Simulation summary

DFT-LDA run on MoReS4, sheet finished: mean density of states in a window of roughly ±0.2 eV centred on EF = 0.556 states/eV per atom